LaMgAg2Al intermetallic (I-4m2) | r2SCAN | La 5d orbital occupancy per atom: 2.2 | occupied La 5d band center relative to the Fermi level: -1.82 eV | La 4f orbital occupancy per atom: 0.1 | occupied La 4f band center relative to the Fermi level: -1.39 eV | Ag 4d orbital occupancy per atom: 9.8 | occupied Ag 4d band center relative to the Fermi level: -5.35 eV
Ba6AmCl2F12 (P-6) | r2SCAN shifted to the HSE06 gap | real part of the refractive index at 589 nm with the electric field perpendicular to c: 1.66 | real part of the refractive index for E ∥ c at 589 nm: 1.65
Y2Ag5Zn5 intermetallic (Pmmm) | r2SCAN | bulk modulus: 95 GPa
matlockite-type CaHBr | r2SCAN+rVV10 | electric field gradient (EFG) V_zz at calcium nuclei: 1.39 ×10²¹ V/m² | asymmetry parameter η of the Ca EFG tensor: 0.00 | Ca NQCC (absolute value): 1.37 MHz | highest Ca NQR frequency: 0.294 MHz | electric field gradient (EFG) V_zz at hydrogen nuclei: -0.007 ×10²¹ V/m² | asymmetry parameter η of the H EFG tensor: 0.00